Simulation summary

formula  functional  shortest adsorbate-surface Ir-Ir bond length [Å]  d_Ir–O of the adsorbed species [Å]
IrO on Ir(211)  rev-vdW-DF2  2.58  1.71